Simulation summary

BSbO₄ (110) (space group I4₁/amd, No. 141), 8.9 Å thick
functional: r²SCAN
γ_surf: 1.37 J/m²

CsRbO₂ (space group Imm2, No. 44)
functional: r²SCAN
calculated Eg^dir: 2.234 eV